Q: What does r2SCAN give for Na2LaPuO6 (P21/c)?
A: The first-neighbor distance r(Pu–O) is 1.99 Å, the first-neighbor distance r(La–O) is 2.36 Å and the first-neighbor distance r(Na–O) is 2.37 Å.

Q: What does r²SCAN+rVV10 give for C16H15N (P21)?
A: The first-neighbor distance r(H–N) is 1.01 Å, the first-neighbor distance r(C–H) is 1.08 Å, the first-neighbor distance r(C–N) is 1.36 Å and the shortest C–C bond length is 1.38 Å.

Q: What does r2SCAN give for Nb2N3 (Pnma)?
A: The interband contribution to ε2 at 0.5 eV is 7.9, the interband contribution to ε2 at 0.75 eV is 5.6, the interband contribution to ε2 at 1 eV is 3.6, the interband contribution to ε2 at 1.25 eV is 10, the interband contribution to ε2 at 1.5 eV is 8.5 and the interband contribution to ε2 at 2 eV is 8.6.

Task: estimate the r2SCAN result for Y2PdPt (P4/mmm).
Answer: ρ × λ (worst axis) 9.62 ×10⁻¹⁶ Ω m²

Task: estimate the HSE06 result for Ag3GeP7 (P21/m).
Answer: theoretical minimum vertical gap between the valence and conduction bands 0.84 eV and theoretical band gap with SOC 0.77 eV

Q: What does r²SCAN+rVV10 give for C4H2Ag2O4 (P21/c)?
A: The n-type DOS effective mass is 2.9 m₀, the effective DOS Nc (T = 300 K) is 1.2e+20 cm⁻³, the energy separation to the next conduction band is 0.19 eV, the effective mass (holes) is 3.4 m₀, the effective hole mass for density of states calculations is 4.5 m₀ and the valence-band effective DOS at 300 K is 2.4e+20 cm⁻³.

Q: What does r2SCAN give for TaVCo2 (P4/mmm)?
A: The μ0M is 0.84 T and the electron spin polarisation at εF is 61 %.

Q: What does r2SCAN give for La6Mg23Ir (Fm-3m)?
A: The interband contribution to ε2 at 3 eV is 10 and the interband contribution to ε2 at 5 eV is 3.3.

Task: estimate the r2SCAN result for Hf2CP (P63/mmc).
Answer: mean Bader charge on hafnium atoms 1.91 e, mean Bader charge on carbon atoms -2.19 e and mean Bader charge on phosphorus atoms -1.62 e

Task: estimate the r²SCAN+U result for AcNiTcO6 (P312).
Answer: m(Ni) 1.64 μB and m(O) 0.04 μB

Q: What does r2SCAN give for Sr2GdRuO6 (P21/c)?
A: The mean Bader charge on strontium atoms is 1.62 e, the mean Bader charge on gadolinium atoms is 2.09 e, the mean Bader charge on ruthenium atoms is 2.15 e and the mean Bader charge on oxygen atoms is -1.25 e.

Task: estimate the r²SCAN shifted to the HSE06 gap result for Cu3(PO4)2 (R3).
Answer: refractive index n (λ → ∞) 1.85, high-frequency dielectric constant ε∞ 3.41, optical constant n at 589 nm 1.91, Δn (long-wavelength limit) 0.050, birefringence at a wavelength of 589 nm 0.060 and νd 15

Q: What does r2SCAN give for CaPd5In7 (Imm2)?
A: The real part ε1 of the complex permittivity for 633 nm light is -9.7 and the optical dielectric constant (imaginary part, 633 nm) is 15.

Q: What does r²SCAN+rVV10 give for cadmium(II) selenide (I4/m)?
A: The energy offset between the first and second valence bands is 0.29 eV.

Task: estimate the r2SCAN result for Sr2NiSi3 (Pmm2).
Answer: unscreened free-carrier plasma energy ħω_p 3.37 eV, smallest principal value of unscreened ħω_p 2.44 eV, lowest bulk plasmon energy 13.23 eV, fraction of incident sunlight absorbed by an opaque specimen 57 %, visible light transmittance of a 10 nm film 40 % and spectral width of the hyperbolic regime 0.00 eV

Task: estimate the HSE06 result for ScSb3Te6 (R-3m).
Answer: theoretical minimum vertical gap between the valence and conduction bands 1.10 eV, theoretical band gap with SOC 0.86 eV and theoretical spin-orbit-corrected direct band-gap energy 0.94 eV